First-principles data

Compound & Case & Functional & Remark & net growth per cycle of iridium at a deposition temperature of 300 °C [atoms/nm²] & net growth per cycle of iridium at a deposition temperature of 400 °C [atoms/nm²] \\
\hline
thermal ALD of Ir on Ir(111) from IrCl(CO)3, then CH3CH2I, then H2 & doses: 10 Pa for 2 s then 100 Pa for 10 s then 100 Pa for 10 s, with 5 s purges & a mean-field microkinetic model on RPBE//rev-vdW-DF2 (worse than guessing on published processes) & this model missed its lab check; the model has no sink for the precursor's carbon, so any that stays limits growth; unlimited, CVD-like growth from an endless supply of gas, with solid C favoured & 14 & 370 \\